Formula, Space group, Theory, Enthalpy of formation [eV/atom]
ordered MoS₁.₅Te₀.₂₅Se₀.₂₅, "Pm, monoclinic", rev-vdW-DF2, -0.87